{"formula": "(100)-oriented Ag2AlBSe4 surface", "sg": "I-4", "case": "8.6 Å thick film", "xc": "r2SCAN meta-GGA", "computed band gap [eV]": 1.28}
{"formula": "Ce4CuPt3In2", "sg": "Amm2", "xc": "HSE12s", "computed band gap [eV]": 0.00}
{"formula": "Ta10CuPd", "sg": "P-1", "xc": "HSE06 hybrid DFT", "computed band gap [eV]": 0.00}
{"formula": "cesium hydrogen fluoride", "sg": "C2/m", "xc": "RS-DDH", "computed band gap [eV]": 11.30}
{"formula": "Ru2BiO6", "sg": "P-31m", "xc": "HSE06 hybrid DFT", "computed band gap [eV]": 0.00}
{"formula": "(100)-oriented HfGe2BiO8 surface", "sg": "I-4m2", "case": "6.8 Å thick film", "xc": "HSEsol", "computed band gap [eV]": 0.00}
{"formula": "SrCa2P2", "sg": "P-3m1", "xc": "HSE06 hybrid DFT", "computed band gap [eV]": 2.36}
{"formula": "CsNaMgCdSb2", "sg": "Cm", "xc": "HSE06 hybrid DFT", "computed band gap [eV]": 0.79}